According to r²SCAN+rVV10, RuIn32As7P24 [P1] (remark: the magnetic order is undecided) has a magnetization M of 0.02 Bohr magnetons per atom. At the r2SCAN level, Zr8O2N3 [C2/m] shows a γ (most stable face and termination) of 1.44 J m⁻² and a work function Φ for the most stable facet and termination of 4.19 eV.